First-principles data

monoclinic Ga2O3, Zn–Zn complex (Zn_{Ga}–Zn_{Ga}), ground-state configuration in each charge state
functional: r2SCAN meta-GGA
remark: not checked against measurements
lowest principal value of the elastic dipole (positive if it expands the crystal) (charge 0): 2.8 eV
middle principal value of the elastic dipole (positive if it expands the crystal) (charge 0): 7.5 eV
highest principal value of the elastic dipole (positive if it expands the crystal) (charge 0): 14.8 eV

ZnO, Pt replacing Zn, total magnetization (μB): 2 for q = +2, 1 for q = +1
functional: r2SCAN meta-GGA
remark: the spin is unsure; the carrier changes its orbital on the way; other motions may carry the capture; from an extrapolated curve; such barriers missed their lab check, and real ones can be far lower
Marcus capture barrier (electron capture at charge +2): 0.13 eV